First-principles data

Crystal; Symmetry; Case; Functional; Remark; Result
PdTe₂ (palladium ditelluride); Pnma; point defect Cᵢ[0], Te-rich environment, 24 atoms per supercell; PBEsol; -; formation energy E_f 3.9 eV
Sr₂AuCu; P2₁/m; -; r2SCAN; -; atomic volume 29 Å³/atom
Pt₃Al; I4/mcm; point defect Ga_{Al}, 1 in every 8 substituted; rMS-RPBEl; -; DOS near E_F (about ±0.4 eV) 0.495 states/eV per atom
Hf₃Ir₃Co₃AlIn₂; Imm2; -; PBEsol; -; bulk modulus B_0 196 GPa
BaHfAu₂Ga₂; P-6m2; (11-20)-oriented surface, 8.9 Å thick film; vdW-DF3-opt1; -; DOS near E_F (about ±0.2 eV) 0.751 states/eV per atom
Cs₂UO₂Cl₄ (cesium uranyl chloride); C2/m; -; HSE06; -; "theoretical largest energy gap near the Fermi level 4.261 eV; theoretical E_LUMO − E_HOMO 4.261 eV"
La₂Zr₂O₇ (lanthanum zirconate); Fd-3m; point defect Ca_{Zr}, 1 in every 8 substituted; OFR2; -; "M_tot per cell 1.999 Bohr magnetons; highest spin moment of any atom 0.192 Bohr magnetons"
InGaS2; P21/m; (010) surface, 11.0 Å film; rVV10; -; E_vac − E_VBM 5.0 eV
RhAuSn₂; P-3m1; point defect Ru_{Rh}, 1 in every 9 substituted; r2SCAN; -; energy of substitution 1.0 eV
HfPt₂S₃Se₃; -; 2D form; HSE12s; doubtful; electron affinity χ 4.6 eV
Cs₂KCr₃Te₆; C2/m; -; r2SCAN+rVV10; doubtful: it includes the strain energy of another functional's geometry; excess enthalpy over a mechanical mixture of R-3m CsCrTe₂ and R-3m KCrTe₂ 11.21 meV per atom
Ni₂CuAl₄; R-3m; -; LDA; -; DOS near E_F (about ±0.2 eV) 0.342 states/eV per atom
Sr₂Ca₂Mg; I4/mmm; (110)-oriented surface, 11.7 Å thick film; optB88-vdW; doubtful: it includes the strain energy of another functional's geometry; surface energy γ 0.5 J m-2
TiRhPtAu; I-4m2; -; PBEsol; -; "single-crystal elastic constant C13 192.7 GPa; single-crystal elastic constant C33 333.7 GPa; single-crystal elastic constant C44 126.7 GPa; ν_H 0.330; polycrystalline longitudinal sound velocity 4.831 km/s; transverse wave speed c_T in a polycrystalline solid 2.433 km/s"
Pb₅SSe₂Te₂; Immm; -; PBEsol; -; formation energy per atom -0.4 eV/atom
ZrPtSSe₃; Pm; 2D form, 3L; optB86b-vdW; doubtful; E_vac − E_VBM 5.2 eV